Computed values

Q: What does DFT-r2SCAN give for Ir3Ge in I4/mcm?
A: The E_form is -0.10 eV/atom.

Q: What does DFT-r2SCAN give for Sc24CuZn12N12 in Amm2 (ISPIN = 1)?
A: The E_form is -1.20 eV/atom.